G0W0@r²SCAN gives NdSc3Hf4O14 (R-3m) (remark: 4f levels left out) a min. Eg^dir (G0W0, r2SCAN start) of 4.61 eV and an Eg,dir − Eg (G0W0 on r2SCAN) of 0.00 eV.
HSE gives Hg8Cd7TaTe8S8 (P1) a calculated Eg of 0.00 eV.
LDA gives Mg4NiCu (P6_222) (compare: mixture) a LDA equilibrium volume of 16.36 Å³ per atom and an E_f (LDA) of -0.144 eV/atom.
the study of adsorption in HSE06 (starting from r²SCAN's structures) predicts that the (0001) surface of Sc6MoO12 (R-3) has an adsorption energy E_ads of CO calculated with the HSE06 hybrid functional of -0.20 eV, an adsorption energy E_ads of H2O calculated with the HSE06 hybrid functional of -0.70 eV and a CO adsorption energy minus H2O adsorption energy with the HSE06 hybrid functional of 0.50 eV.
r²SCAN gives Lu7Nb8CrC16 (P-1) (remark: the magnetic order is undecided) a max. atomic moment of 2.41 μB, a μ_0M_s of 0.00 T, a modulus of the electron spin polarization P(EF) of 0.00 % and a ferromagnetic stabilization energy relative to the lowest competing magnetic order of -2 meV per magnetic atom.
r²SCAN gives the (02-21) surface of CaMg2Ni9 (R-3m) (remark: on (02−21), C next to Ca and Ni, O to Ca, Mg and Ni) a r2SCAN energy of CO2 fragments coadsorbed on neighboring sites of -2.13 eV.
r²SCAN predicts that the (11-20) surface of Cu17Sn2 (R-3m) has a surface energy σ of 1.22 J/m2.
GGA-PBEsol gives perovskite SrIrO3 (Pnma) a ρ of 9.00 g/cc, an energy relative to the most stable decomposition products of 50 meV atom⁻¹ and a density of states at the Fermi energy of 0.74 per eV per atom.
r²SCAN+rVV10 gives the (001) surface of TmNb2Al4 (I4/mmm) a surface energy σ of 2.18 J/m2.
r²SCAN gives TiTaCu2 (P4/nmm) an E_f of -0.01 eV/atom.
r²SCAN+rVV10 gives Pt3Te8 (R-3) (remark: with most of the surface rearranged) an elongation of the Wulff shape of 1.17, a Wulff shape flatness of 1, a percentage area of the main crystallographic form in the equilibrium habit of 37 %, a weighted surface energy γ̄ (Wulff shape) of 0.498 J/m2, an energy of formation of a 5 nm nanocrystal of -0.167 eV/atom and a Wulff crystal sphericity of 0.95.
r²SCAN+U+rVV10 predicts that NaSmCoWO6 (P2_1) has a bulk elastic modulus of 149 GPa.
r²SCANh predicts that Ag16Cu8AsP7S32 (I-4) has a calculated Eg of 1.99 eV.
HSE06, as a correction to r²SCAN predicts that the (001) surface of Hf3TiO8 (I-42m) (remark: about 0.6 eV less on a face of like energy) has an EA (HSE06) of 3.56 eV and an IP (HSE06) of 8.80 eV.
HSE predicts that KCuZnTe2 (I-4m2) has a calculated Eg (direct) of 1.87 eV, a ρ of 5.04 g/cc and an energy relative to the most stable decomposition products of 17 meV atom⁻¹. Measurements on KCuZnTe2 (tetragonal, I4/mmm) find a density of 5.172 g/cm³ (calculated from X-ray cell).
r²SCAN, Reuss's bound at 300 K gives Ti6Ge5 (Ibam) a r2SCAN-calculated K_Reuss at 300 K of 131.8 GPa.